Computed values

Compound  Space group  Case  Method  Remark  Result
alpha-quartz SiO2  P3221  Te on O's site, charge 0, atom: O with 2 Si at 1.61 to 1.63 Å, 3.5 Å from the defect  DFT-r2SCAN  -  ground-state Bader charge of O -1.61 e; change in O Bader charge relative to the perfect crystal 0.01 e
hydroxylated (-111) face of monoclinic-phase HfO$_{2}$ bearing 2.3 terminal and 2.3 bridging OH groups per square nanometer  -  surface O atom (bonded to Hf, and to Si of the adsorbate; accepting an H bond from O; level with the adsorbate-free surface's top heavy atom) beside the adsorbed product of the step O-H* + Si(OEt)4 → O-Si(OEt)3* + EtOH, surface coverage 0.76 nm⁻²  r2SCAN on r2SCAN+rVV10 geometries  the product may have lower forms  Bader charge on O in the ground state -1.47 e; Bader charge on core-ionised O, counting the hole's positive charge -0.85 e